orthorhombic GaAu$_3$Mn [Cmcm] was studied in r2SCAN meta-GGA, where its magnitude of C$_Q$(Ga) equals 4.56 MHz and its frequency of the uppermost Ga NQR line equals 2.39 MHz. Within r2SCAN meta-GGA, ZrTi4Ru5 [P4/mmm] is found to have a ΔH$_f$ of -0.8 eV per atom. Within r2SCAN meta-GGA, orthorhombic NiMgSc [Cmcm] is found to have a lightness in the CIE L*a*b* color space of 82, a CIELAB red-green coordinate a* of 2, a b* of 5 and a chroma C* of 5. rhombohedral Co$_{17}$Gd$_2$ was studied in r2SCAN meta-GGA, where its Gd 5d contribution to N(E$_F$) in states per eV per Gd atom equals 0.47, its Gd 4f contribution to N(E$_F$) in states per eV per Gd atom equals 0.020 and its Co 3d contribution to N(E$_F$) in states per eV per Co atom equals 0.80. tetragonal WNbTa$_2$ [P4/mmm] was studied in r2SCAN meta-GGA, where its average Bader volume per Ta atom equals 16.5 Å³, its average Bader volume per Nb atom equals 16.1 Å³ and its average Bader volume per W atom equals 20.4 Å³. Within r2SCAN meta-GGA, orthorhombic Cu$_2$Ca$_2$Si$_3$ [Cmcm] is found to have a 3d-projected electron count per Cu site in the occupied bands of 9.7, a normalized first moment of the occupied Cu 3d projected density of states about E$_F$ of -3.19 eV, a 3p-projected electron count per Si site in the occupied bands of 3.5 and a normalized first moment of the occupied Si 3p projected density of states about E$_F$ of -2.85 eV. AgMnF6 [P-1, no. 2] was studied in r2SCAN+U, where its ratio of bulk modulus to shear modulus equals 1.96, its longitudinal speed of sound equals 3.57 km s⁻¹, its sound velocity v$_T$ (shear mode) equals 1.97 km s⁻¹, its mean acoustic wave velocity equals 2.20 km s⁻¹, its Θ$_D$ equals 280 K and its minimum lattice thermal conductivity equals 0.77 W m-1 K-1. Within r2SCAN meta-GGA, hexagonal PbPdYb [P-62m] is found to have a stiffness matrix element C$_{11}$ of 123 GPa, a stiffness matrix element C$_{12}$ of 56.2 GPa, a stiffness matrix element C$_{13}$ of 64.0 GPa, a stiffness matrix element C$_{33}$ of 77.8 GPa and a stiffness matrix element C$_{44}$ of 36.1 GPa.